DFT results

Crystal; Symmetry; Case; Method; Remark; E_form [eV]
rhombohedral Al2YLaO6; R32, #155; point defect V(La)^{0}, pure-element reservoirs, 40-atom supercell; r2SCAN meta-GGA; doubtful: it includes the strain energy of another functional's geometry; 14.06
tetragonal InScN2; P4/nmm, #129; point defect V(N)^{0} (next to 1 In and 5 Sc), pure-element reservoirs, 32-atom supercell; DFT (PBE); doubtful: it includes the strain energy of another functional's geometry; 3.04
orthorhombic V3NbO8; Cmmm, #65; point defect Vac(V)^{0} (site 2 of 2), pure-element reservoirs, 24-atom supercell; DFT (PBE); doubtful: it includes the strain energy of another functional's geometry; 4.28
ScGeBiTe4; -; neutral Ge-on-Te antisite (next to 3 Bi and 3 Ge) in a sheet, 28-atom cell, from the pure elements; DFT (PBEsol); -; 1.72
B27 TiSi; -; point defect V(Ti)^{0}, titanium-rich, 32 atoms/cell; DFT-LDA; doubtful: it includes the strain energy of another functional's geometry; 3.63
As2Se3; -; point defect V(Se)^{0} (site 2 of 3) in a sheet, arsenic-rich, 30 atoms/cell; r2SCAN meta-GGA; doubtful: it includes the strain energy of another functional's geometry; 1.34
GeBiSbTe4; -; point defect V(Te)^{0} (next to 3 Bi and 3 Ge) in a sheet, pure-element reservoirs, 28-atom supercell; DFT-LDA; -; 1.61
orthorhombic K2PO3F; Pnma, #62; point defect V(K)^{0} (7-fold site), pure-element reservoirs, 28-atom supercell; r²SCAN+D3(BJ); doubtful: it includes the strain energy of another functional's geometry; 5.77
rhombohedral BiAgSe2; R-3m, #166; point defect V(Bi)^{0}, pure-element reservoirs, 28-atom supercell; PET-OMAD-S (machine-learned potential); -; 1.58
rhombohedral AlGaNP; R3m, #160; point defect P(Al)^{0}, pure-element reservoirs, 28-atom supercell; DFT (PBE); -; 1.75
rhombohedral FeBiO3; -; point defect V(Bi)^{0}, pure-element reservoirs, 30-atom supercell; DFT (PBE); -; 3.38
tetragonal MnS; I-4m2, #119; point defect S(i)^{0}, manganese-rich, 32 atoms/cell; SevenNet-0+D3(BJ) (machine-learned potential); doubtful; 1.42
orthorhombic TiZrN2; Pmmn, #59; point defect V(N)^{0} (next to 2 Ti and 4 Zr), pure-element reservoirs, 32-atom supercell; DFT (PBE); -; 2.95
monoclinic Ga2InSc3N6; Cm, #8; point defect Sc(Ga)^{0} (site 1 of 2), pure-element reservoirs, 24-atom supercell; r²SCAN+rVV10; -; -4.01
TiSnS3Se; P3m1; neutral Se vacancy, 24-atom cell, from the pure elements; DFT-LDA; -; 1.10
rhombohedral Ca2NBr; R-3m, #166; point defect V(Ca)^{0}, +2.25% biaxial strain in the (0001) plane of the ordered structure, 28-atom supercell, referenced to the pure elements; DFT-LDA; doubtful: it includes the strain energy of another functional's geometry; 5.88
gray Se; -; point defect H(i)^{0}, pure-element reservoirs, 27-atom supercell; r²SCAN+D3(BJ); -; 1.08
monoclinic Ga4BaSe7; Pc, #7; point defect V(Ga)^{0} (site 1 of 4), pure-element reservoirs, 24-atom supercell; DFT (PBEsol); doubtful; 2.86
rhombohedral HgCdSe2; R3m, #160; point defect Cd(Hg)^{0}, pure-element reservoirs, 28-atom supercell; DFT (PBE); -; -0.83
trigonal Ga4TeSe3; P3m1, #156; point defect V(Se)^{0} (site 2 of 3), pure-element reservoirs, 32-atom supercell; PET-OMat-S+D3(BJ) (machine-learned potential); -; 2.90
monoclinic IrNi3Si4; Pm, #6; point defect Ir(Ni)^{0} (site 3 of 3), pure-element reservoirs, 32-atom supercell; PET-OMat-S (machine-learned potential); -; -0.56
trigonal Pt3TiSSe7; P3m1, #156; point defect V(Se)^{0} (site 4 of 7), pure-element reservoirs, 36-atom supercell; MACE-MPA-0 (machine-learned potential); doubtful: it includes the strain energy of another functional's geometry; 1.35
orthorhombic NiB; Cmcm, #63; point defect V(Ni)^{0}, boron-rich, 24 atoms/cell; DFT (PBE); -; 1.24
trigonal Ga5InAs2Sb4; P3m1, #156; point defect V(As)^{0} (next to 1 Ga and 3 In), pure-element reservoirs, 36-atom supercell; r²SCAN+D4; doubtful: it includes the strain energy of another functional's geometry; 2.79